Simulation summary

rock-salt strontium telluride, Li at an interstitial site (Li_i), growth conditions most conducive to defect formation by r²SCAN+rVV10 with HSE06 band edges → formation energy (charge +1, Fermi level at VBM) -1.59 eV, formation energy (charge 0, Fermi level at VBM) 0.81 eV